First-principles data

Within r2SCAN+rVV10, monoclinic Al(OH)F2·H2O [C2/m] is found to have a density of 2.61 g/cm³, an energy above competing phases of 32 meV/atom and a cohesive energy of 4.52 eV/atom. rhombohedral Cs2KBP2 [R-3m] was studied in G0W0 with the Bethe-Salpeter equation (from r2SCAN) (remark: estimated for the indirect exciton, with the direct one at 2.72 eV), where its calculated optical gap by G0W0 and the Bethe-Salpeter equation equals 2.52 eV.